1. Pd2AlTe [P4/nmm], (001) surface: the study of adsorption in BEEF-vdW (on RPBE's structures) spread of the adsorption energy of F over BEEF-vdW's ensemble 0.27 eV